Calculated properties

Within r2SCAN+U, Rb2MnClF4 [P4/mmm] is found to have a maximum on-site magnetic moment of 3.22 Bohr magnetons, a magnetization of 0.00 T and a min(E_non-FM) − EFM of -77 meV per magnetic atom.
Na2Mn3F12 [P312] was studied in r2SCAN+U (remark: the magnetic order is undecided), where its maximum on-site magnetic moment equals 4.17 Bohr magnetons, its magnetization equals 0.62 T and its min(E_non-FM) − EFM equals 0.0 meV per magnetic atom.
Within DFT-r2SCAN, FeTlAs [P-1] is found to have a maximum on-site magnetic moment of 2.91 Bohr magnetons, a magnetization of 0.00 T and a min(E_non-FM) − EFM of -195 meV per magnetic atom.
Ba3Fe2O8 [C2/m] was studied in DFT-r2SCAN, where its maximum on-site magnetic moment equals 2.08 Bohr magnetons, its magnetization equals 0.00 T and its min(E_non-FM) − EFM equals -5 meV per magnetic atom.
Within DFT-r2SCAN, Ce2SbN [R-3m] is found to have a maximum on-site magnetic moment of 0.78 Bohr magnetons, a magnetization of 0.00 T, an absolute DOS spin polarization at EF of 0.0 % and a min(E_non-FM) − EFM of -4 meV per magnetic atom.
K2CoMnS4 [C2] was studied in DFT-r2SCAN, where its maximum on-site magnetic moment equals 3.08 Bohr magnetons, its magnetization equals 0.00 T and its min(E_non-FM) − EFM equals -260 meV per magnetic atom.
Within DFT-r2SCAN, KCr2SbO6 [P63/m] is found to have a maximum on-site magnetic moment of 2.42 Bohr magnetons, a magnetization of 0.00 T and a min(E_non-FM) − EFM of -0.6 meV per magnetic atom.
Within r2SCAN+U, FeAl3O6 [Pc] is found to have a maximum on-site magnetic moment of 3.90 Bohr magnetons, a magnetization of 0.00 T and a min(E_non-FM) − EFM of -106.4 meV per magnetic atom.
Within r2SCAN+U, Ba3MnTc2O9 [R3m] is found to have a maximum on-site magnetic moment of 2.65 Bohr magnetons, a magnetization of 0.17 T and a min(E_non-FM) − EFM of -97.9 meV per magnetic atom.
Within DFT-r2SCAN, Np2Rh2In [P4/mbm] is found to have a maximum on-site magnetic moment of 3.42 Bohr magnetons, a magnetization of 0.00 T, an absolute DOS spin polarization at EF of 0.0 % and a min(E_non-FM) − EFM of -9 meV per magnetic atom.
Within DFT-r2SCAN, CsMn2FeSe4 [P2] (remark: the magnetic order is undecided) is found to have a maximum on-site magnetic moment of 4.09 Bohr magnetons and a magnetization of 0.22 T.
Within r2SCAN+U, Na7Ni12Te6O36 [P2] (remark: the magnetic order is undecided) is found to have a maximum on-site magnetic moment of 1.69 Bohr magnetons, a magnetization of 0.19 T, an absolute DOS spin polarization at EF of 100 % and a min(E_non-FM) − EFM of 0.0 meV per magnetic atom.